compound  space group  case  functional  remark  result
Li2SbNbO6  R-3  -1% uniaxial strain along [11-20]  GGA-PBE  doubtful: it includes the strain energy of another functional's geometry  energy relative to the unstrained cell 3.018 meV/atom
ZnCd$_{5}$S$_{6}$  No. 146  -2% biaxial strain in the (0001) plane  Stillinger-Weber (force field)  -  energy relative to the unstrained cell 8.257 meV/atom; mean in-plane stress, positive in tension -2.830 GPa
SnBaO$_{3}$  No. 74  +1.6% uniaxial strain along [001]  PET-MAD-S 1.6+D3(BJ) (machine-learned potential)  doubtful  energy relative to the unstrained cell 2.744 meV/atom; uniaxial stress, positive in tension 3.931 GPa
MnFePtCo9  P3m1  +2% biaxial strain in the (0001) plane, other dimensions held  GGA-PBE  doubtful  energy relative to the unstrained cell 11.91 meV/atom